First-principles data

Calculations on the yttrium cobalt boride YCo2B2 (I4/mmm) with DFT (PBEsol) (remark: not checked against measurements) yield a λ of 0.216, a transport electron-phonon coupling constant λtr along a of 0.217, a λtr along the c axis of 0.242 and an Allen-Dynes logarithmic average phonon frequency of 31.2 meV. Calculations on PdAl2 intermetallic (Fm-3m) with r2SCAN meta-GGA (remark: not checked against measurements) yield a λ of 0.416, a transport EPC constant λtr of 0.415 and an Allen-Dynes logarithmic average phonon frequency of 17.9 meV. With r2SCAN meta-GGA, we obtain for the hafnium nickel silicide HfNi2Si2 (I4/mmm) (remark: not checked against measurements) a λ of 0.303, a transport electron-phonon coupling constant λtr along a of 0.327, a λtr along the c axis of 0.342 and an Allen-Dynes logarithmic average phonon frequency of 19.1 meV. With r2SCAN meta-GGA, we obtain for cubic YSn3 (remark: not checked against measurements; the phonons aren't converged) a λ of 1.33, a transport EPC constant λtr of 1.45 and an Allen-Dynes logarithmic average phonon frequency of 6.94 meV. Calculations on the yttrium nickel silicide YNi4Si (Cmmm) (with the a axis shorter than b) with DFT (PBEsol) (remark: not checked against measurements) yield a λ of 0.268, a transport electron-phonon coupling constant λtr along a of 0.264, a λtr along the b axis of 0.276, a λtr along the c axis of 0.257 and an Allen-Dynes logarithmic average phonon frequency of 20.7 meV. Calculations on ScNi intermetallic (Pm-3m) with r2SCAN meta-GGA (remark: not checked against measurements) yield a λ of 0.269, a transport EPC constant λtr of 0.324 and an Allen-Dynes logarithmic average phonon frequency of 15.2 meV. Experimentally, Pb (Fm-3m) has an electron–phonon coupling constant of 1.6. Calculations on hcp Pb (P63/mmc) with r2SCAN meta-GGA (remark: not checked against measurements; the phonons aren't converged; the lattice has imaginary phonons at 295 K in one or more functionals) yield a λ of 2.08, a transport electron-phonon coupling constant λtr along a of 1.86, a λtr along the c axis of 1.96 and an Allen-Dynes logarithmic average phonon frequency of 3.98 meV. Calculations on Al2CuMg intermetallic (Cmcm) with r2SCAN meta-GGA (remark: not checked against measurements) yield a λ of 0.260, a transport electron-phonon coupling constant λtr along a of 0.246, a λtr along the b axis of 0.252, a λtr along the c axis of 0.240 and an Allen-Dynes logarithmic average phonon frequency of 23.9 meV.